Task: estimate the r2SCAN on r2SCAN+rVV10 geometries result for a surface Zr atom (bonded to 6 O, and to O of the adsorbate; 1.0 Å below the adsorbate-free surface's top heavy atom) beside the adsorbed product of the step O-H* + AlMe2(OiPr) → O-AlMe(OiPr)* + CH4 on surface-hydroxylated m-ZrO2(001) (7.5 OH_br/nm²) (surface coverage 0.93 nm⁻²) (remark: the product may have lower forms).
Answer: net Bader charge of the zirconium atom in the ground state 2.67 e and Bader charge of Zr with the core hole (hole charge included) 2.72 e